Simulation summary

r²SCAN run on WRu2Cu (Fm-3m) finished: cell volume per atom = 14 Å³ per atom
r²SCAN run on AgBO2 (I-42d) finished: cell volume per atom = 9 Å³ per atom